Pd2NiSi4 in C2/m by HSE06 -> calculated band gap 0.0 eV
GaAl5As6 in Pmm2, -1.2% biaxial strain in the (001) plane by HSE06@PBE -> calculated band gap 2.0 eV
BaZnGa2Ge in F222, atomic ordering with F222 symmetry by PBEsol -> calculated band gap 0.0 eV
PbSnSe2 in P-1 by r²SCAN+rVV10 -> calculated band gap 0.8 eV
Si2H2Cl4 in P21/c, +1.5% uniaxial deformation along [001] by rVV10 -> calculated band gap 4.4 eV
CoRuNiSi6 in P3m1 by vdW-DF-cx -> calculated band gap 0.0 eV
NaInHfF6 in P312, (10-10) plane strained biaxially by +3% by PBEsol -> calculated band gap 4.4 eV
Mn4Co8SnPb3 in Pm-3m, +0.8% uniaxial strain along [001] by PBEsol -> calculated band gap 0.0 eV